{"compound": "Ti3ZnCN", "space_group": "P-3m1", "method": "DFT (r2SCAN)", "Vzz(Zn) [×10²¹ V/m²]": -9.65, "η of the EFG at Zn": 0.00, "magnitude of the Zn quadrupole coupling constant [MHz]": 28.5, "highest pure quadrupole resonance frequency of zinc [MHz]": 8.54, "Vzz(C) [×10²¹ V/m²]": 0.39, "η of the EFG at C": 0.00}